Calculated properties

clean iridium (111) surface, ordered monolayer of the carboxylic acid C5H10O2 (R-COOH → RCOO* + ½ H2, R = butyl), Γ = 3.93 molecules nm⁻², 1/cell | BEEF-vdW on rev-vdW-DF2 geometries (remark: this kind of calculation missed its lab check; such changes were mostly too negative) | work function change upon coating: -1.88 eV
SnSSe/GaSe (top/bottom) heterobilayer, AbbA BcA, SnSSe layer sequence S-Sn-Se from below, site order bottom to top, uppercase = anion, coherently strained layers | HSE06-D3(BJ) on r²SCAN+rVV10 geometries (remark: not checked against measurements) | dipole potential step (upper vacuum relative to lower vacuum): 245.2 mV
α-Al2O3 (R-3c), Si on Al's site next to interstitial H, net spin 1 μB at charge +1 and 0 μB at charge 0, in a metastable form at charge +1 | r²SCAN (remark: one charge is never the lowest (negative U); such values missed their lab check) | energy released on relaxing charge state +1 from the equilibrium geometry of charge state 0 to its own: 2.06 eV | Huang–Rhys factor for lattice relaxation after the charge-state change 0 → +1, evaluated in charge state +1: 24 | energy of the effective phonon mode at charge +1, 1D configuration coordinate for the +1/0 transition: 83 meV | energy released on relaxing charge state 0 from the equilibrium geometry of charge state +1 to its own: 2.71 eV | Huang–Rhys factor for lattice relaxation after the charge-state change +1 → 0, evaluated in charge state 0: 33 | energy of the effective phonon mode at charge 0, 1D configuration coordinate for the +1/0 transition: 78 meV
amorphous ternary oxide containing indium and gallium in a mole ratio of 1 to 5, Ga atom (neighbours O at 1.86, 1.88, 1.90, 1.97 and 2.00 Å; nearest metal Ga at 2.85 Å; 5.46 Å from the defect) at an O vacancy (charge +1; the missing O was bonded to 1 In and 2 Ga; nearest metals In at 2.1 Å, Ga at 2.2 Å, Ga at 2.4 Å, Ga at 2.8 Å and Ga at 2.8 Å) | HSE06 on r²SCAN geometries (remark: not checked against measurements; a learned potential made the glass; this method's Ga and In couplings were 30 to 70% too small in two measured radicals; the isotropic part lacks core polarization; this form is never the stable one in HSE06) | isotropic average Tr(A)/3 of the ⁶⁹Ga hyperfine tensor: 43.6 MHz | principal hyperfine parameter Aii(⁶⁹Ga), smallest by absolute value: 41.2 MHz | intermediate-magnitude principal component of the gallium-69 hyperfine interaction: 41.6 MHz | largest-magnitude principal value of the ⁶⁹Ga hyperfine tensor: 47.9 MHz
GaN(0001), with three Cl for every four top Ga atoms, one impact of a neutral 15 eV Ar atom, incident along the normal, aimed at a point 0.1 Å from the highest atom, which is Cl, on a line that passes 0.13 Å from Cl 2.1 Å above the top and 0.40 Å from Ga at the top, slab at 0 K, depths below the host's highest atom, negative above it | r²SCAN molecular dynamics (remark: one trajectory, not a mean) | nearest-neighbor distance of the projectile at t = 1.3 fs: 3.69 Å | nearest-neighbor distance of the projectile at t = 8.9 fs: 3.04 Å | nearest-neighbor distance of the projectile at t = 16.6 fs: 2.40 Å | nearest-neighbor distance of the projectile at t = 25.1 fs: 1.86 Å | nearest-neighbor distance of the projectile at t = 29.7 fs: 1.78 Å | nearest-neighbor distance of the projectile at t = 54.2 fs: 2.46 Å
HfZrO4 (Pc, monoclinic), pair made of an Al dopant on a Hf site and a F dopant on an O site (Al(Hf)–F(O)), polar orthorhombic phase, Hf and Zr in alternate (001) planes, charge -1, spin 1/2, on the O site with 2 Hf and 1 Zr at a mean 2.11 Å, about C1 symmetry, nucleus: Hf with 7 O at 2.06 to 2.33 Å, 3.26 Å from the atom with the most spin | PBEsol on HSE06 geometries | spin density integrated over the atom's Voronoi cell: 0.084 electrons
gaseous W(C8H10O2)(CO)3 (C8H10O2 has SMILES COc1cccc(OC)c1), from the crystal with space group Pnma, 8 formula units per primitive cell, hypothetical packing copied from the Cr analogue | rev-vdW-DF2 | magnitude of the molecular dipole: 7.06 D | mean distance between bonded tungsten and carbon atoms: 2.244 Å
Zn/Hf co-doped rocksalt Al0.75Sc0.25N with 4.17% Zn and 4.17% Hf on the cation sites, zero stress, one Al32Sc12Hf2Zn2N48 special quasirandom structure (SQS) | r²SCAN+rVV10 | cell volume divided by the number of cation sites: 18.63 Å3
a-InGaZnO4 with OH coverage of 6.9 nm⁻², C atom (bonded to 2 H, N and C; C-N 1.45 Å, C-C 1.53 Å; one of 2 alike) of intact adsorbed SiH2(NEt2)2, adsorbate coverage of 0.43 per nm² | r²SCAN ΔSCF on r²SCAN+rVV10 geometries (remark: its lab check passed, but had no case like this; one small patch, and a learned potential made the glass; the surface is metastable, as it has a lower form; at best metastable, as a reacted form is lower; a bond of the surface opens) | C 1s core-level binding energy (CLBE, from the surface's pre-adsorption vacuum level, aligned to one measured peak): 290.22 eV
clean monoclinic HfO2(001) surface, C atom (bonded to H, O and 2 C) of intact adsorbed AlMe2(OiPr), adsorbate coverage of 0.95 per nm² | PBEsol ΔSCF on r²SCAN+rVV10 geometries (remark: not checked against measurements; the surface is metastable, as it has a lower form; at best metastable, as a reacted form is lower; a bond of the surface opens) | shift in carbon 1s binding energy from that of carbon bonded to H, O and 2 C in an isolated AlMe2(OiPr) molecule: 0.17 eV
a-Si:H with 10 at.% H (H12Si108 model), reaction Si-Si + HBr → Si-Br + H-Si of one molecule with one Si-Si bond, bond length 2.29 Å at one typical site, Si under attack bonded to 1 H and 3 Si, leaving Si to 4 Si, inclined 103°, 113° and 123° to the bond | PBE0-D3(BJ) on r²SCAN+rVV10 geometries (remark: the same calculation in r2SCAN+rVV10 missed its lab check on reaction energies; a learned potential made the glass; other bonds change too; some cells of the glass have a lower form; the attacked bond doesn't fully break) | product-state energy with the free molecule plus empty glass as the zero of energy (negative = more stable): 0.54 eV
SrTiO3(001) (tetragonal, SrO-terminated), bare before adsorption of 9.9 HF per nm², removal of one surface atom as H2O(g), 1.21 nm² supercell | HSE06//r²SCAN+rVV10 (remark: not checked against measurements; a rebuilt layer, which a real surface needn't reach; an upper bound) | energy required for removal at the least strongly held site found, any ligands being taken from the surface: 0.63 eV